r2SCAN predicts that P in an interstitial position (P_{i}) in TaC (tantalum carbide) (space group Fm-3m) (lowest-energy site, kick-out configuration with P on the C site, P coordinated by 1 C, host C displaced from lattice sites) has a shortest P-C interatomic distance of 1.82 Å and a P–vacancy distance (vacancy on the nearest ideal C site) of 0.21 Å.